DFT results

Calculations on GaInSc2O6 in R3 with RPBE (remark: doubtful: it includes the strain energy of another functional's geometry) yield a ΔH_mix relative to ScInO3 (R-3) and ScGaO3 (R-3) of 8.672 meV/atom.